Simulation summary

compound	symmetry	case	method	remark	distance between the Al-Al neighbours that the load stretches most (at 17.5% shear strain) [Å]	distance between the Al-Al neighbours that the load stretches most (at 19.2% shear strain) [Å]	distance between the Al-Al neighbours that the load stretches most (at 21% shear strain) [Å]
Al	Fm-3m	in shear on (001) along [100], other stresses relaxed	DFT-r2SCAN	past the first instability in r2SCAN	3.161	3.209	3.258